{"compound": "adlayer of N(CH3)3 on Al-terminated γ-TiAl(110)", "system": "surface cell area 1.37 nm²", "method": "optB88-vdW//rev-vdW-DF2", "remark": "not checked against measurements", "mean energy of adsorption per adsorbed species at 0.7 nm⁻² (more negative = stronger binding, zero = unbound) [eV]": -1.12, "mean energy of adsorption per adsorbed species at 1.5 nm⁻² (more negative = stronger binding, zero = unbound) [eV]": -1.08, "mean energy of adsorption per adsorbed species at 2.2 nm⁻² (more negative = stronger binding, zero = unbound) [eV]": -0.99, "mean energy of adsorption per adsorbed species at 2.9 nm⁻² (more negative = stronger binding, zero = unbound) [eV]": -0.88}